First-principles data

In$_{2}$Al$_{5}$As$_{4}$Sb$_{3}$ [R3m, No. 160]; r²SCAN+D4 (remark: doubtful: it includes the strain energy of another functional's geometry); formation energy from the elements: -0.4 eV atom⁻¹
Na$_{2}$Mg$_{2}$SbAs [P4mm, No. 99], periodic 1/1 multilayer; r2SCAN; formation energy from the elements: -0.7 eV atom⁻¹
BaSrCaB2O6 [Cm]; vdW-DF-C09 (remark: doubtful: it includes the strain energy of another functional's geometry); formation energy from the elements: -3.1 eV atom⁻¹
tetragonal BiOI [P4/nmm, No. 129]; HSE06+D3(BJ) (remark: doubtful: it includes the strain energy of another functional's geometry); formation energy from the elements: -1.2 eV atom⁻¹